Simulation summary

PBEsol on HSE06 geometries run on alpha-quartz germania, hydrogen–aluminum complex (H_i–Al_Ge), charge +1, spin 1/2, about C1 symmetry, nucleus: Ge with 4 O at 1.73 to 1.74 Å, 3.56 Å from the atom with the most spin (remark: HSE06, which gave the structure, may spread the hole too far; the isotropic part lacks core polarization) finished: ⁷³Ge Fermi contact hyperfine interaction = 2.60 MHz, anisotropic ⁷³Ge hyperfine coupling constant b (A∥ = a + 2b) = -0.06 MHz
PBEsol on HSE06 geometries run on corundum (aluminum oxide), germanium–calcium complex (Ge_Al–Ca_Al), charge +2, spin 1, about C1 symmetry, nucleus: Ge with 6 O at 1.87 to 1.93 Å, part of the defect, 5.3 Å from the atom with the most spin (remark: the isotropic part lacks core polarization) finished: ⁷³Ge Fermi contact hyperfine interaction = 0.34 MHz, anisotropic ⁷³Ge hyperfine coupling constant b (A∥ = a + 2b) = -0.01 MHz
DD-PBE0 on HSE06 geometries run on monoclinic ZrO2 [P21/c], Ge on Zr's site next to Si on Zr's site, charge -1, spin 1/2, about C1 symmetry, nucleus: Ge with 3 O at 1.82 to 1.87 Å, part of the defect and with the most spin (remark: this charge is never the stable one; the isotropic part lacks core polarization) finished: ⁷³Ge Fermi contact hyperfine interaction = -991 MHz, anisotropic ⁷³Ge hyperfine coupling constant b (A∥ = a + 2b) = -15.2 MHz
DD-PBE0 on HSE06 geometries run on zincblende Si0.5Ge0.5 [#216], substitutional sulfur impurity at the silicon site, an ordered alloy, charge +1, spin 1/2, about Td symmetry, nucleus: Ge with 4 Si at 2.39 to 2.40 Å, 3.93 Å from the atom with the most spin, mean of 12 alike (remark: the isotropic part lacks core polarization) finished: ⁷³Ge Fermi contact hyperfine interaction = -1.74 MHz, anisotropic ⁷³Ge hyperfine coupling constant b (A∥ = a + 2b) = -0.09 MHz
PBEsol on HSE06 geometries run on alpha-germanium, oxygen–sulfur complex (O_i–S_Ge), at the measured lattice, charge +1, spin 1/2, about C1 symmetry, nucleus: Ge with 3 Ge at 2.43 to 2.45 Å, with the most spin (remark: the isotropic part lacks core polarization) finished: ⁷³Ge Fermi contact hyperfine interaction = -103 MHz, anisotropic ⁷³Ge hyperfine coupling constant b (A∥ = a + 2b) = -12.5 MHz